First-principles data

Within r²SCAN with HSE06 band edges, a gold interstitial defect in 4H-SiC (remark: a lower state may be missing; a charge may not be stable) is found to have a zero phonon line (hole capture at charge 0) of 2.35 eV, a relaxation energy (hole capture at charge 0) of 1.15 eV and an emission width at 300 K (hole capture at charge 0) of 0.63 eV.